First-principles data

P42/nmc tetragonal modification of HfO2, epitaxial constraint: polar phase (111), biaxial strain -3%, orientation chosen by lowest energy for this phase
functional: DFT-PBEsol
remark: not checked against measurements; the tetragonal cell is distorted, and is tetragonal only on average
shortest pseudocubic lattice parameter: 5.120 Å
pseudocubic lattice parameter bpc, with apc ≤ bpc ≤ cpc: 5.137 Å
longest pseudocubic axis: 5.384 Å

polar Pca2₁ phase of ZrO2 with 6.25 cat.% Ce, epitaxially strained to the (111) plane of the polar phase at +2% biaxial strain, in its own lowest-energy orientation, single Zr30Ce2O64 SQS
functional: DFT-PBEsol
remark: not checked against measurements
shortest pseudocubic lattice parameter: 5.121 Å
pseudocubic lattice parameter bpc, with apc ≤ bpc ≤ cpc: 5.131 Å
longest pseudocubic axis: 5.318 Å

ZrO2:Gd,Ta (6.25 and 6.25 cat%, respectively) in the monoclinic P21/c phase, no applied stress, one SQS realization with cell contents Zr28Gd2Ta2O64
functional: DFT (LDA)
remark: not checked against measurements
shortest pseudocubic lattice parameter: 5.094 Å
pseudocubic lattice parameter bpc, with apc ≤ bpc ≤ cpc: 5.195 Å
longest pseudocubic axis: 5.243 Å

tetragonal (P42/nmc) ZrO2 co-doped with 6.25 at.% Al and 6.25 at.% Ta (cation basis), epitaxially strained to the (001) plane of the polar phase at -2% biaxial strain, in its own lowest-energy orientation, single Zr28Al2Ta2O64 SQS
functional: r2SCAN+rVV10
remark: not checked against measurements; the tetragonal cell is distorted, and is tetragonal only on average
shortest pseudocubic lattice parameter: 4.919 Å
pseudocubic lattice parameter bpc, with apc ≤ bpc ≤ cpc: 5.117 Å
longest pseudocubic axis: 5.167 Å

tetragonal (P42/nmc) Hf0.5Zr0.5O2 with La on 6.25% of the cation sites and compensating vacancies on 1.56% of the O sites, clamped to the polar phase's (111) plane at +2% biaxial strain, in its own lowest orientation, one quasi-random Hf15Zr15La2O63 cell
functional: DFT-PBEsol
remark: not checked against measurements; the tetragonal cell is distorted, and is tetragonal only on average
shortest pseudocubic lattice parameter: 5.119 Å
pseudocubic lattice parameter bpc, with apc ≤ bpc ≤ cpc: 5.136 Å
longest pseudocubic axis: 5.245 Å

P42/nmc-phase ZrO2 whose cation sites are 6.25% Sc and whose O sites are 1.56% vacant, the vacancies compensating the dopant, epitaxially strained to the (001) plane of the polar phase at -3% biaxial strain, in its own lowest-energy orientation, single Zr30Sc2O63 SQS
functional: DFT-r2SCAN
remark: not checked against measurements
shortest pseudocubic lattice parameter: 4.919 Å
pseudocubic lattice parameter bpc, with apc ≤ bpc ≤ cpc: 5.118 Å
longest pseudocubic axis: 5.243 Å

yttrium-doped ZrO2, antipolar orthorhombic phase (Pbca), 6.25% of cation sites doped, 1.56% of oxygen sites vacant as compensation, epitaxially strained to the (001) plane of the polar phase at 0% biaxial strain, in its own lowest-energy orientation, single Zr30Y2O63 SQS
functional: DFT-PBEsol
remark: not checked against measurements
shortest pseudocubic lattice parameter: 5.048 Å
pseudocubic lattice parameter bpc, with apc ≤ bpc ≤ cpc: 5.066 Å
longest pseudocubic axis: 5.265 Å

Ga/F co-substituted tetragonal ZrO2 of space group P42/nmc, with Ga on 12.5% of cation sites and F on 6.25% of anion sites, no applied stress, one SQS realization with cell contents Zr28Ga4O60F4
functional: DFT (LDA)
remark: not checked against measurements
shortest pseudocubic lattice parameter: 5.014 Å
pseudocubic lattice parameter bpc, with apc ≤ bpc ≤ cpc: 5.020 Å
longest pseudocubic axis: 5.165 Å

tetragonal (P42/nmc) Hf0.25Zr0.75O2 with Ca on 3.12% of the cation sites and compensating vacancies on 1.56% of the O sites, stress-free, one quasi-random Zr24Hf7CaO63 cell
functional: DFT-r2SCAN
remark: not checked against measurements
shortest pseudocubic lattice parameter: 5.095 Å
pseudocubic lattice parameter bpc, with apc ≤ bpc ≤ cpc: 5.096 Å
longest pseudocubic axis: 5.209 Å

polar orthorhombic (Pca21) HfO2 with Ba on 3.12% of the cation sites and compensating vacancies on 1.56% of the O sites, epitaxially strained to the (111) plane of the polar phase at 0% biaxial strain, in its own lowest-energy orientation, single Hf31BaO63 SQS
functional: r2SCAN+rVV10
remark: not checked against measurements
shortest pseudocubic lattice parameter: 5.020 Å
pseudocubic lattice parameter bpc, with apc ≤ bpc ≤ cpc: 5.066 Å
longest pseudocubic axis: 5.253 Å

co-substituted antipolar Pbca-Hf0.5Zr0.5O2 with Al at a cation fraction of 3.12% and F at an anion fraction of 1.56%, no applied stress, one SQS realization with cell contents Zr16Hf15AlO63F
functional: DFT-r2SCAN
remark: not checked against measurements
shortest pseudocubic lattice parameter: 5.019 Å
pseudocubic lattice parameter bpc, with apc ≤ bpc ≤ cpc: 5.075 Å
longest pseudocubic axis: 5.242 Å

ZrO2:Ga,Nb (12.5 and 12.5 cat%, respectively) in the monoclinic P21/c phase, no applied stress, one SQS realization with cell contents Zr24Ga4Nb4O64
functional: DFT (LDA)
remark: not checked against measurements
shortest pseudocubic lattice parameter: 5.035 Å
pseudocubic lattice parameter bpc, with apc ≤ bpc ≤ cpc: 5.092 Å
longest pseudocubic axis: 5.245 Å

Y-doped monoclinic HfO2 (P21/c) with Y on 12.5% of cation sites and charge-compensating vacancies on 3.12% of O sites, epitaxially strained to the (111) plane of the polar phase at +2% biaxial strain, in its own lowest-energy orientation, single Hf28Y4O62 SQS
functional: DFT-r2SCAN
remark: not checked against measurements
shortest pseudocubic lattice parameter: 5.014 Å
pseudocubic lattice parameter bpc, with apc ≤ bpc ≤ cpc: 5.158 Å
longest pseudocubic axis: 5.326 Å

centrosymmetric orthorhombic (Pbcn) Hf0.5Zr0.5O2 with Si dopants on 3.12% of the metal sites, no applied stress, one SQS realization with cell contents Zr16Hf15SiO64
functional: DFT-PBEsol
remark: not checked against measurements
shortest pseudocubic lattice parameter: 4.930 Å
pseudocubic lattice parameter bpc, with apc ≤ bpc ≤ cpc: 5.169 Å
longest pseudocubic axis: 5.652 Å

tetragonal (P42/nmc) Hf0.5Zr0.5O2 with Y on 6.25% of the cation sites, Sc on 6.25% of the cation sites and compensating vacancies on 3.12% of the O sites, stress-free, one quasi-random Hf14Zr14Y2Sc2O62 cell
functional: DFT-HSE06
remark: not checked against measurements; the tetragonal cell is distorted, and is tetragonal only on average
shortest pseudocubic lattice parameter: 5.089 Å
pseudocubic lattice parameter bpc, with apc ≤ bpc ≤ cpc: 5.090 Å
longest pseudocubic axis: 5.151 Å

Al-doped monoclinic Hf0.5Zr0.5O2 (P21/c) with Al on 6.25% of cation sites and charge-compensating vacancies on 1.56% of O sites, epitaxially strained to the (001) plane of the polar phase at -2% biaxial strain, in its own lowest-energy orientation, single Hf15Zr15Al2O63 SQS
functional: DFT (LDA)
remark: not checked against measurements
shortest pseudocubic lattice parameter: 4.878 Å
pseudocubic lattice parameter bpc, with apc ≤ bpc ≤ cpc: 5.075 Å
longest pseudocubic axis: 5.295 Å

tetragonal (P42/nmc) Hf0.5Zr0.5O2 with Eu on 6.25% of the cation sites and compensating vacancies on 1.56% of the O sites, stress-free, one quasi-random Hf15Zr15Eu2O63 cell
functional: DFT (LDA)
remark: not checked against measurements
shortest pseudocubic lattice parameter: 5.045 Å
pseudocubic lattice parameter bpc, with apc ≤ bpc ≤ cpc: 5.058 Å
longest pseudocubic axis: 5.097 Å

tetragonal (P42/nmc) Hf0.5Zr0.5O2 with Ta on 3.12% of the cation sites and N on 1.56% of the anion sites, stress-free, one quasi-random Zr16Hf15TaO63N cell
functional: DFT-PBEsol
remark: not checked against measurements
shortest pseudocubic lattice parameter: 5.056 Å
pseudocubic lattice parameter bpc, with apc ≤ bpc ≤ cpc: 5.057 Å
longest pseudocubic axis: 5.176 Å

Sc/F co-substituted tetragonal ZrO2 of space group P42/nmc, with Sc on 12.5% of cation sites and F on 6.25% of anion sites, no applied stress, one SQS realization with cell contents Zr28Sc4O60F4
functional: DFT-PBEsol
remark: not checked against measurements; the tetragonal cell is distorted, and is tetragonal only on average
shortest pseudocubic lattice parameter: 5.076 Å
pseudocubic lattice parameter bpc, with apc ≤ bpc ≤ cpc: 5.083 Å
longest pseudocubic axis: 5.197 Å

monoclinic (P21/c) HfO2 with Si on 6.25% of the cation sites and Ce on 6.25% of the cation sites, stress-free, one quasi-random Hf28Si2Ce2O64 cell
functional: DFT (LDA)
remark: not checked against measurements
shortest pseudocubic lattice parameter: 5.068 Å
pseudocubic lattice parameter bpc, with apc ≤ bpc ≤ cpc: 5.089 Å
longest pseudocubic axis: 5.296 Å

orthorhombic antipolar Hf0.5Zr0.5O2 (space group No. 61, Pbca) containing germanium on 6.25% of its cation sites, epitaxially strained to the (111) plane of the polar phase at 0% biaxial strain, in its own lowest-energy orientation, single Hf15Zr15Ge2O64 SQS
functional: DFT (LDA)
remark: not checked against measurements
shortest pseudocubic lattice parameter: 4.963 Å
pseudocubic lattice parameter bpc, with apc ≤ bpc ≤ cpc: 5.012 Å
longest pseudocubic axis: 5.188 Å

antipolar orthorhombic (Pbca) ZrO2 co-doped with 3.12 cat.% La and 3.12 cat.% Nb, no applied stress, one SQS realization with cell contents Zr30LaNbO64
functional: r2SCAN+rVV10
remark: not checked against measurements
shortest pseudocubic lattice parameter: 5.049 Å
pseudocubic lattice parameter bpc, with apc ≤ bpc ≤ cpc: 5.098 Å
longest pseudocubic axis: 5.269 Å

N-doped tetragonal (P42/nmc) Hf0.5Zr0.5O2 with N on 3.12% of anion sites and charge-compensating O vacancies on 1.56% of O sites, no applied stress, one SQS realization with cell contents Hf16Zr16O61N2
functional: DFT (LDA)
remark: not checked against measurements
shortest pseudocubic lattice parameter: 5.021 Å
pseudocubic lattice parameter bpc, with apc ≤ bpc ≤ cpc: 5.025 Å
longest pseudocubic axis: 5.090 Å

antipolar orthorhombic (Pbca) ZrO2 with Ta on 12.5% of the cation sites and charge-compensating vacancies on 3.12% of the cation sites, no applied stress, one SQS realization with cell contents Zr27Ta4O64
functional: DFT-PBEsol
remark: not checked against measurements
shortest pseudocubic lattice parameter: 4.995 Å
pseudocubic lattice parameter bpc, with apc ≤ bpc ≤ cpc: 5.060 Å
longest pseudocubic axis: 5.228 Å